DFT results

HSE06+SOC run on BaAlGeF (space group P4/nmm) finished: undoped carriers of each sign (300 K) = 9.6e+19 per cm³, undoped carriers of each sign (600 K) = 1.6e+20 per cm³, undoped carriers of each sign (900 K) = 2.1e+20 per cm³
r2SCAN+SOC run on Pr-Ag-Pb compound PrAgPb (space group P63mc) (remark: The undoped crystal's own electrons and holes change the coefficient by 10 μV/K or more up to 10²⁰ per cm³ at 300 K, up to 10²⁰ at 600 K and up to 10²⁰ at 900 K, and the second set's often at heavier doping and lower temperature too. Those values, of which some even have their sign reversed, hang on the overlap, and on giving electrons and holes the same relaxation time. r2SCAN can close a real gap. In the DFT code and without spin-orbit coupling, HSE06 gives these bands no gap) finished: undoped carriers of each sign (300 K) = 2.3e+20 per cm³, undoped carriers of each sign (600 K) = 2.7e+20 per cm³, undoped carriers of each sign (900 K) = 3.4e+20 per cm³
r2SCAN+SOC run on copper gold indium oxide CuAu2InO6 (space group C2/c) (remark: The undoped crystal's own electrons and holes change the coefficient by 10 μV/K or more up to 10¹⁹ per cm³ at 600 K and up to 10²⁰ at 900 K, and the second set's often at heavier doping and lower temperature too. Those values, of which some even have their sign reversed, hang on the gap, and on giving electrons and holes the same relaxation time. r2SCAN usually makes a gap too narrow. HSE06 gives these bands a gap of 1.81 eV; The holes are so heavy that they may hop rather than move in bands, which the calculation assumes) finished: undoped carriers of each sign (600 K) = 1e+18 per cm³, undoped carriers of each sign (900 K) = 1.7e+19 per cm³
r2SCAN+SOC run on Y4N2Te2Se (space group C2/m) (remark: The undoped crystal's own electrons and holes change the coefficient by 10 μV/K or more up to 10¹⁸ per cm³ at 600 K and up to 10¹⁹ at 900 K, and the second set's often at heavier doping and lower temperature too. Those values hang on the gap, and on giving electrons and holes the same relaxation time. r2SCAN usually makes a gap too narrow. HSE06 gives these bands a gap of 1.05 eV) finished: undoped carriers of each sign (600 K) = 9.9e+16 per cm³, undoped carriers of each sign (900 K) = 2e+18 per cm³
r2SCAN+SOC run on holmium copper germanide HoCuGe (space group P63/mmc) (remark: The undoped crystal's own electrons and holes change the coefficient by 10 μV/K or more up to 10²¹ per cm³ at 300 K, up to 10²¹ at 600 K and up to 10²¹ at 900 K, and the second set's often at heavier doping and lower temperature too. Those values, of which some even have their sign reversed, hang on the overlap, and on giving electrons and holes the same relaxation time. r2SCAN can close a real gap. In the DFT code and without spin-orbit coupling, HSE06 gives these bands no gap) finished: undoped carriers of each sign (300 K) = 1e+21 per cm³, undoped carriers of each sign (600 K) = 1.1e+21 per cm³, undoped carriers of each sign (900 K) = 1.2e+21 per cm³
r2SCAN+SOC run on trigonal Te (space group P3121) (remark: The undoped crystal's own electrons and holes change the coefficient by 10 μV/K or more up to 10¹⁸ per cm³ at 300 K, up to 10¹⁹ at 600 K and up to 10²⁰ at 900 K, and the second set's often at heavier doping and lower temperature too. Those values hang on the gap, and on giving electrons and holes the same relaxation time. r2SCAN usually makes a gap too narrow. HSE06 gives these bands a gap of 0.37 eV) finished: undoped carriers of each sign (300 K) = 1e+17 per cm³, undoped carriers of each sign (600 K) = 2.1e+18 per cm³, undoped carriers of each sign (900 K) = 1.3e+19 per cm³
HSE06+SOC run on 2H-moly disulfide (space group P63/mmc) finished: undoped carriers of each sign (900 K) = 2.1e+16 per cm³
r2SCAN+SOC run on indium niobium oxide InNbO3 (space group R-3) (remark: The undoped crystal's own electrons and holes change the coefficient by 10 μV/K or more up to 10¹⁸ per cm³ at 900 K, and the second set's often at heavier doping and lower temperature too. Those values hang on the gap, and on giving electrons and holes the same relaxation time. r2SCAN usually makes a gap too narrow. HSE06 gives these bands a gap of 1.53 eV) finished: undoped carriers of each sign (600 K) = 5.6e+15 per cm³, undoped carriers of each sign (900 K) = 3.4e+17 per cm³
r2SCAN+SOC run on Ba-Ca-Sn compound BaCaSn (space group Pnma) (remark: The undoped crystal's own electrons and holes change the coefficient by 10 μV/K or more up to 10¹⁹ per cm³ at 600 K and up to 10²⁰ at 900 K, and the second set's often at heavier doping and lower temperature too. Those values, of which some even have their sign reversed, hang on the gap, and on giving electrons and holes the same relaxation time. r2SCAN usually makes a gap too narrow. HSE06 gives these bands a gap of 0.57 eV) finished: undoped carriers of each sign (300 K) = 2.5e+15 per cm³, undoped carriers of each sign (600 K) = 7.2e+17 per cm³, undoped carriers of each sign (900 K) = 7.4e+18 per cm³
HSE06+SOC run on CuP2 (copper diphosphide) (space group P21/c) finished: undoped carriers of each sign (900 K) = 1.6e+16 per cm³
HSE06+SOC run on zinc palladium oxide Zn2PdO4 (space group Imma) finished: undoped carriers of each sign (900 K) = 1e+16 per cm³
r2SCAN+SOC run on cadmium zinc selenide CdZnSe2 (space group I-42d) finished: undoped carriers of each sign (900 K) = 7.3e+15 per cm³
HSE06+SOC run on Ge2Sb2Se5 (space group P-3m1) finished: undoped carriers of each sign (300 K) = 2e+19 per cm³, undoped carriers of each sign (600 K) = 5.9e+19 per cm³, undoped carriers of each sign (900 K) = 1.2e+20 per cm³
HSE06+SOC run on LaCuTeS (space group P21/c) finished: undoped carriers of each sign (600 K) = 6.2e+15 per cm³, undoped carriers of each sign (900 K) = 2.2e+17 per cm³
r2SCAN+SOC run on Li3NdSb2 (space group P-3m1) (remark: The undoped crystal's own electrons and holes change the coefficient by 10 μV/K or more up to 10¹⁹ per cm³ at 300 K, up to 10²⁰ at 600 K and up to 10²⁰ at 900 K, and the second set's often at heavier doping and lower temperature too. Those values, of which some even have their sign reversed, hang on the overlap, and on giving electrons and holes the same relaxation time. r2SCAN can close a real gap. In the DFT code and without spin-orbit coupling, HSE06 gives these bands a gap of 0.07 eV) finished: undoped carriers of each sign (300 K) = 3.4e+19 per cm³, undoped carriers of each sign (600 K) = 5.5e+19 per cm³, undoped carriers of each sign (900 K) = 8.7e+19 per cm³
HSE06+SOC run on silver cadmium gallium selenide AgCd2GaSe4 (space group I-42m) finished: undoped carriers of each sign (900 K) = 4.3e+15 per cm³